First-principles data

* Bi1 C2 Ge1 Ti4 (P-6m2, no. 187), (11-20)-oriented surface, t_film = 6.3 Å: DFT-PBEsol work function 3.63 eV
* Sc6SbSe5 (C2/m), (010) surface, 5.8 Å film: DFT-PBEsol work function 3.04 eV